First-principles data

Task: estimate the ωB97M-V/SMD//B3LYP-D4 with 12 explicit outer waters result for [Ru(NH3)5(H2O)]³⁺ in aqueous solution (octahedral, doublet).
Answer: net intrinsic atomic orbital charge of the outer-sphere water molecules 0.46 e